DFT results

CaMgS2 (space group R-3m) was studied in hybrid DFT (HSE06), where its computed band gap equals 3.8 eV.
Within hybrid DFT (HSE06), thallium iron fluoride (TlFeF<sub>6</sub>) (space group R-3) is found to have a computed band gap of 4.3 eV.
Within r2SCANh, Ag<sub>40</sub>LaSb<sub>7</sub>S<sub>32</sub> (space group Cm) is found to have a computed band gap of 1.5 eV.
ordered CdTe<sub>0.2</sub>S<sub>0.8</sub> (space group I-4) was studied in hybrid DFT (HSE06), where its computed band gap equals 1.9 eV. In experiments on CdTe0.2S0.8 (alloy, wurtzite, P63mc), the optical gap is 2.0 eV (film, direct allowed transition, optical transmission).
rock-salt HgTe (space group Fm-3m) was studied in r2SCAN+rVV10, where its computed band gap equals 0.0 eV. As measured, HgTe (zincblende, F-43m) has a band gap of 0.0 eV (298 K, zero-gap, direct).
Within hybrid DFT (HSE06), magnesium zirconium oxide (MgZr<sub>2</sub>O<sub>5</sub>) (space group Cmcm) is found to have a computed band gap of 6.0 eV.
UPt intermetallic (space group Cmcm) was studied in DFT (r2SCAN), where its computed band gap equals 0.0 eV. Experimentally, UPt (phase not stated) has a band gap of 0 eV (a metal, no gap).
K<sub>2</sub>TeBr<sub>2</sub>Cl<sub>4</sub> (space group P2<sub>1</sub>/c) was studied in G0W0 with spin-orbit coupling, where its computed band gap equals 3.9 eV.
Ti5Rh6Ge (space group P2/m) was studied in revTPSS, where its computed band gap equals 0.0 eV.
Within DFT (r2SCAN), Nd4GeSe3 (space group I4/mmm) (remark: 4f levels left out) is found to have a computed band gap of 0.0 eV.
Within evGW0, rhombohedral Bi<sub>2</sub>Te<sub>3</sub> is found to have a computed band gap of 1.0 eV. As measured, it has a band gap of 0.15 eV (0 K).
Within DD-r2SCANH with spin-orbit coupling, cesium silver telluride (Cs<sub>3</sub>AgTe<sub>2</sub>) (space group R-3c) is found to have a computed band gap of 3.5 eV.
Within HSE06 with spin-orbit coupling, Sr<sub>3</sub>As<sub>2</sub>O<sub>8</sub> (space group R-3m) is found to have a computed band gap of 6.1 eV.
Within hybrid DFT (HSE06), FeGa<sub>3</sub> intermetallic (space group P4<sub>2</sub>/mnm) is found to have a computed band gap of 1.0 eV.
Ag2InGaO4 (space group P-3m1) was studied in hybrid DFT (HSE06), where its computed band gap equals 1.8 eV.
Within HSE06+D3, CdCuAgSiS<sub>4</sub> (space group I-4) is found to have a computed band gap of 2.3 eV.